compound	system	method	remark	result
reaction Hf(MeCp)2* → Hf(cyclo[C(CH2)CHCHCHCH])(MeCp)* + H* on Si-terminated HfSi(210) (axes b < c < a)	-	harmonic transition-state theory on optB88-vdW//rev-vdW-DF2	the same calculation in rev-vdW-DF2 missed its lab check on barriers; an adsorbate's ring lies on the surface, and has nearly left its metal; the barrier may be too low, as DFT didn't follow the whole path	log10 of the reverse rate coefficient in s⁻¹ per surface site at 300 °C, for unit coverages of the reacting species 3.2
elementary step Rh(cyclo[CCHCHCHCH])(CH2CHCHCH2)(ads) → Rh(CH2CHCHCH2)(ads) + cyclo[CCHCHCHCH](ads) on the Rh(100) surface	-	harmonic transition-state theory on rev-vdW-DF2	this method missed its lab check on barriers	log10 of the reverse rate coefficient in s⁻¹ per surface site at 300 °C, for unit coverages of the reacting species 11.8
elementary step SiH2CH3* → CH3* + SiH2* over (Ni,Si)-terminated NiSi(010) indexed with b < a < c	-	harmonic transition-state theory on rev-vdW-DF2	this method missed its lab check on barriers	log10 of the reverse rate coefficient in s⁻¹ per surface site at 300 °C, for unit coverages of the reacting species 1.9
the reaction Si2H6* → SiH3SiH2* + H* on Ir(211) precovered with 1.6 hfac per nm²	1.82 nm² cell, hfac: hexafluoroacetylacetonate	harmonic transition-state theory on r2SCAN+rVV10//rev-vdW-DF2	the same calculation in rev-vdW-DF2 missed its lab check on clean surfaces' barriers; a bond is so stretched that an adsorbate may be little more than its pieces	log10 of the reverse rate coefficient in s⁻¹ per surface site at 300 °C, for unit coverages of the reacting species -15.6
N2O* → NO* + N* on acac-precovered Mo(110) (2.3 acac/nm²)	1.75 nm² cell, acac: acetylacetonate	harmonic transition-state theory on rev-vdW-DF2	this method missed its lab check on clean surfaces' barriers; the layer has a lower arrangement that the search missed; the barrier may be too high, as the path starts above the reactants' lowest state; the layer rearranges into a higher form than its reference, and a lower one may exist	log10 of the reverse rate coefficient in s⁻¹ per surface site at 300 °C, for unit coverages of the reacting species -10.5; log10 of the reactive uptake coefficient at 300 °C, excluding site blocking by the layer 0.0
reaction Ti(cyclo[CCHCHCHCH])(CH3)2(Cp)* → Ti(CH3)2(Cp)* + cyclo[CCHCHCHCH]* on Si/Ti-terminated C54-TiSi2(131) (axes a < b < c)	-	harmonic transition-state theory on rev-vdW-DF2	this method missed its lab check on barriers	log10 of the reverse rate coefficient in s⁻¹ per surface site at 300 °C, for unit coverages of the reacting species -12.1
CH3CH2OH* dissociation to CH3CH2O* + H* on CH2CHCHCH2/Ru(0001) with 2.0 CH2CHCHCH2 species/nm²	A = 1.02 nm²	harmonic transition-state theory on RPBE//rev-vdW-DF2	-	log10 of the reverse rate coefficient in s⁻¹ per surface site at 300 °C, for unit coverages of the reacting species 3.9